{"compound": "GeHfNbTi", "space_group": "P4mm", "method": "MACE-MPA-0 (machine-learned potential)", "shear modulus (Hill average) [GPa]": 51.84, "Young's modulus (Hill average) [GPa]": 138.6, "elastic constant C11 [GPa]": 189.1, "elastic constant C12 [GPa]": 135.7, "elastic constant C13 [GPa]": 97.11, "elastic constant C33 [GPa]": 235.8}
{"compound": "Cd3HgS3Te", "space_group": "P3m1", "method": "PET-OMAD-S (machine-learned potential)", "shear modulus (Hill average) [GPa]": 14.49, "Young's modulus (Hill average) [GPa]": 39.83, "elastic constant C11 [GPa]": 73.03, "elastic constant C12 [GPa]": 47.31, "elastic constant C13 [GPa]": 36.49, "elastic constant C33 [GPa]": 91.44}
{"compound": "GaPtSi", "space_group": "P4/nmm", "method": "SevenNet-0 (machine-learned potential)", "remark": "doubtful: it relaxed to a cell whose proportions differ from the given one's by over 8%", "shear modulus (Hill average) [GPa]": 21.81, "Young's modulus (Hill average) [GPa]": 62.02, "elastic constant C11 [GPa]": 168.4, "elastic constant C12 [GPa]": 108.4, "elastic constant C13 [GPa]": 118.5, "elastic constant C33 [GPa]": 161.4}
{"compound": "AgAlO4Si", "space_group": "I-4", "method": "PBEsol", "shear modulus (Hill average) [GPa]": 32.36, "Young's modulus (Hill average) [GPa]": 85.55, "elastic constant C11 [GPa]": 122.5, "elastic constant C12 [GPa]": 57.63, "elastic constant C13 [GPa]": 64.46}